Calculated properties

When Ho-substituted Pbca ZrO2 (antipolar orthorhombic), Ho/(all cations) = 6.25%, compensating O vacancy site fraction = 1.56% (stress-free, one quasi-random Zr30Ho2O63 cell) is calculated with HSE06 on r2SCAN+rVV10 geometries (remark: not checked against measurements; 4f levels left out), the highest filled level relative to the polar Pca21 phase's (aligned at the anions) is -0.10 eV and the lowest empty level relative to the polar Pca21 phase's (aligned at the anions) is -0.01 eV.